Computed values

Calculations on the reaction Rh(C2H4)2(acac)(g) + 3/4 chd(g) → Rh(s) + 5/4 C6H6(g) + 2 C2H4(g) + 2 CO(g) + 11/4 H2(g) (acac: acetylacetonate, chd: 1,3-cyclohexadiene) with RPBE//rev-vdW-DF2 (remark: this method missed its lab check, putting depositions too far uphill) yield an electronic energy change of the reaction, ΔE of 2.32 eV, a Gibbs reaction energy at 200 °C, all gases at 1 bar each of -2.65 eV, a Gibbs reaction energy at 300 °C, all gases at 1 bar each of -3.52 eV and a Gibbs reaction energy at 400 °C, all gases at 1 bar each of -4.38 eV.

With rev-vdW-DF2, we obtain for the overall reaction MoF6(g) + 6 Al(CH3)3(g) → Mo(s) + 6 Al(CH3)2F(g) + 3 C2H6(g) (remark: this method missed its lab check, putting depositions too far uphill) an electronic energy change of the reaction, ΔE of -9.05 eV, a Gibbs reaction energy at 200 °C, all gases at 1 bar each of -9.84 eV, a Gibbs reaction energy at 300 °C, all gases at 1 bar each of -10.05 eV and a Gibbs reaction energy at 400 °C, all gases at 1 bar each of -10.25 eV.

Calculations on the reaction Ru(PhEt)(chd)(g) + 10 H2(g) → Ru(s) + C6H6(g) + 8 CH4(g) (PhEt: ethylbenzene, chd: 1,3-cyclohexadiene) with r2SCAN+rVV10//rev-vdW-DF2 (remark: this method missed its lab check, putting depositions too far uphill) yield an electronic energy change of the reaction, ΔE of -9.40 eV, a Gibbs reaction energy at 200 °C, all gases at 1 bar each of -7.54 eV, a Gibbs reaction energy at 300 °C, all gases at 1 bar each of -7.43 eV and a Gibbs reaction energy at 400 °C, all gases at 1 bar each of -7.29 eV.